Simulation summary

* CsBa2La4Al3Ti2Ta2O22 (space group P21/c): r²SCAN density 6.55 g/cm³, energy above competing phases 2 meV/atom, cohesive energy 6.75 eV/atom